DFT results

compound	case	theory	remark	reaction energy of the ligand's uptake [eV]
amorphous HfO2 with 6.7 F per nm²	reaction Hf(NMe2)2* + F* + Ga(NMe2)3(g) → Hf(NMe2)3* + GaF(NMe2)2(g) at a top Hf atom (originally bonded to 5 F and 1 O), 1.19 nm² cell	HSE06-D3(BJ)//r2SCAN+rVV10	not checked against measurements; one patch of a glass that a learned potential made; the surface is metastable, as it has a lower form	0.58
fluorinated rutile SnO2(110), with 9.3 F per nm²	reaction SnCl3* + F* + SiCl4(g) → SnCl4* + SiFCl3(g) at a top Sn atom (originally bonded to 5 O and 1 F), 1.29 nm² cell	ωB97M-V//r2SCAN+rVV10	not checked against measurements; a state may be metastable; sensitive to the slab's thickness; the last uptake includes an O atom's return to its site	0.14
HfF4 (100)	reaction Hf(acac)3* + F* + Sn(acac)2(g) → Hf(acac)4* + SnF(acac)(g) at a top Hf atom (originally bonded to 6 F), 1.52 nm² slab cell	ωB97M-V//r2SCAN+rVV10	not checked against measurements; a state may be metastable; crowded by its periodic images	0.53
fluorinated α-Al2O3(0001), with 10.2 F per nm²	reaction Al* + F* + SiH4(g) → AlH* + SiH3F(g) at a top Al atom (originally bonded to 3 F and 3 O), in a rebuilt form of the surface, 1.37 nm² cell	RPBE//r2SCAN+rVV10	not checked against measurements; a state may be metastable; the starting site has a lower form; the surface has many rebuilt forms, and lower ones may exist	0.56
clean bixbyite In2O3(111)	reaction In* + CH3OH(g) → In(OCH3)* + H* (on O) at a top In atom (originally bonded to 5 O), 1.78 nm² slab cell	RPBE//r2SCAN+rVV10	not checked against measurements; a state may be metastable	0.04
amorphous-phase AlF3	reaction AlCl* + F* + SiCl4(g) → AlCl2* + SiFCl3(g) at a top Al atom (originally bonded to 5 F), 1.39 nm² slab cell	RPBE//r2SCAN+rVV10	not checked against measurements; one site of one small amorphous model	0.03
GaF3(01-12) at its sixfold site	reaction Ga* + F* + SiCl4(g) → GaCl* + SiFCl3(g) at a top Ga atom (originally bonded to 6 F), 2.01 nm² cell	rev-vdW-DF2//r2SCAN+rVV10	not checked against measurements	-0.72
ScF3(100) surface at its five-coordinated site	reaction Sc* + F* + HNMe2(g) → Sc(NMe2)* + HF(g) at a top Sc atom (originally bonded to 5 F), 1.62 nm² slab cell	ωB97M-V//r2SCAN+rVV10	not checked against measurements; a state may be metastable	1.05